Calculated properties

Ba4Sb2O [No. 107] was studied in r2SCAN+rVV10, where its single-axis rms displacement u_rms (Ba, 0 K) equals 0.043 Å, its single-axis rms displacement u_rms (Sb, 0 K) equals 0.042 Å and its single-axis rms displacement u_rms (O, 0 K) equals 0.069 Å.

Within DFT (r2SCAN), MnGa2Se2S2 [No. 1] is found to have a specific heat at constant volume at 298 K of 0.385 J/(g K).